DFT-r2SCAN gives H interstitial in amorphous In-Zn-O (In:Zn = 1:5) (sample-averaged value) (remark: a learned potential made the glass; not checked against measurements; the RPA puts such levels lower in energy) a transition level below conduction band (+1/-1, between each charge's most stable site, counting only the hydride at -1) of -1.09 eV.

DFT-HSE06 predicts that the O-site N dopant in amorphous InGaZnO (In/Ga/Zn = 3/1/1) (nearest neighbors of the original O atom: Ga (1.86 Å), Zn (2.06 Å), In (2.34 Å), In (2.48 Å)) (remark: a learned potential made the glass; not checked against measurements, and a related check on crystals missed; the RPA puts such levels lower in energy; one site in one model) has a transition level below conduction band (+1/-1) of 0.30 eV.

HISS gives an interstitial O2 molecule in amorphous In-Zn oxide (In:Zn = 5:1) (at a site beside a void where it rests at charge 0 as a triplet O2 molecule, with O bonded to In at 2.37 Å, In at 2.44 Å, and O bonded to no metal) (remark: a learned potential made the glass; not checked against measurements, and a related check on crystals missed; one site in one model; includes a lasting rearrangement of the glass) a transition level below conduction band (0/-1) of 0.90 eV and a transition level below conduction band (-1/-2) of 0.07 eV.

DFT-r2SCAN predicts that the O-site N dopant in amorphous InGaZnO (In/Ga/Zn = 3/2/1) (at the oxygen site bound to gallium at 1.85 and 1.88 Å and to indium at 2.20 Å before defect formation) (remark: a learned potential made the glass; not checked against measurements, and a related check on crystals missed; a single hole may be bound too weakly; one site in one model) has a transition level below conduction band (+1/0) of 0.75 eV, a transition level below conduction band (0/-1) of 0.15 eV, a transition level above valence band (+1/0) of 0.57 eV and a transition level above valence band (0/-1) of 1.17 eV.

DFT-HSE06 gives amorphous InGaZnO$_{4}$ with one O atom replaced by F (average over 4 sites with 2 Ga and 1 Zn in the first shell of the replaced oxygen) (remark: a learned potential made the glass; not checked against measurements; some sites trap no further electrons; some of its traps are shallow in r2SCAN, and may ionise in a larger cell) a transition level below conduction band (+1/-1) of -0.67 eV.

DD-PBE0 predicts that oxygen interstitial (O_i) in a-In-Ga-Zn-O with In:Ga:Zn = 1:3:6 (at a site where it rests at charge 0 as a peroxide ion, with O bonded to Zn at 1.97 Å, In at 2.19 Å, and O bonded to Ga at 1.86 Å, Zn at 2.13 Å, Zn at 2.23 Å) (remark: a learned potential made the glass; not checked against measurements, and a related check on crystals missed; a single hole may be bound too weakly; one site in one model; a lower form of another sort isn't counted) has a transition level below conduction band (0/-1) of 1.16 eV, a transition level below conduction band (-1/-2) of 2.25 eV, a transition level above valence band (0/-1) of 2.54 eV and a transition level above valence band (-1/-2) of 1.45 eV.

DFT-HSE06 predicts that interstitial H in amorphous In-Ga-Zn oxide (In:Ga:Zn = 2:3:1) (mean over sites) (remark: a learned potential made the glass; not checked against measurements; the RPA puts such levels lower in energy; some of its traps are shallow in r2SCAN, and may ionise in a larger cell) has a transition level below conduction band (+1/-1) of -0.63 eV and a transition level below conduction band (+1/-1, after any downhill hop at each charge) of -0.61 eV.

DD-PBE0 gives oxygen interstitial (O_i) in a-In-Ga-Zn-O with In:Ga:Zn = 2:1:1 (at a site where it rests at charge 0 as a peroxide ion, with O bonded to In at 2.19 Å, In at 2.19 Å, and O bonded to Zn at 1.94 Å, Zn at 2.04 Å) (remark: a learned potential made the glass; not checked against measurements, and a related check on crystals missed; a single hole may be bound too weakly; one site in one model) a transition level below conduction band (0/-1) of 0.69 eV, a transition level below conduction band (-1/-2) of 1.87 eV, a transition level above valence band (0/-1) of 2.51 eV and a transition level above valence band (-1/-2) of 1.33 eV.